First-principles data

- amorphous HfO2 with 6.7 OH per nm², surface Hf atom (bonded to 6 O, and to C of the adsorbate; 1.4 Å below the adsorbate-free surface's top heavy atom) beside intact adsorbed AlMe3, coverage 0.84 per nm²: r2SCAN on r2SCAN+rVV10 geometries (remark: one small patch, and a learned potential made the glass; a bond of the surface opens) Bader charge of Hf (ground state) 2.65 e, Bader charge of Hf (with the core hole, counting its charge) 2.76 e
- (001)-oriented monoclinic HfO₂ between (001)-oriented TaN electrodes, Hf atom (bonded to 6 O at 2.06 to 2.24 Å; 5.3 Å into the monoclinic HfO2(001) from the electrode's outer plane) in a stack: r²SCAN (remark: one small model of the interface; the stack has a lower, rebuilt form) Bader charge of Hf (ground state) 2.40 e
- α-cristobalite SiO2(101) with 4.9 single silanols per nm², Hf atom (in C10H11HfO; bonded to O and 10 C, and to O of the surface) of the adsorbed product of the step O-Hf(C5H5)2Cl* + H2O → O-Hf(C5H5)2(OH)* + HCl (earlier: HfCp2Cl2 binds at O-H and loses Cl as HCl), coverage 0.61 per nm²: r2SCAN on r2SCAN+rVV10 geometries (remark: the product may have lower forms) Bader charge of Hf (ground state) 2.35 e, Bader charge of Hf (with the core hole, counting its charge) 2.31 e, adsorbate's gain of Bader electrons with the core hole (which overstates the charge transfer) 0.20
- monoclinic HfO2(010) between Mo(110) electrodes, Hf atom (bonded to 7 O at 2.05 to 2.23 Å; 5.1 Å into the monoclinic HfO2(010) from the electrode's outer plane) in a stack: r²SCAN (remark: one small model of the interface) Bader charge of Hf (ground state) 2.73 e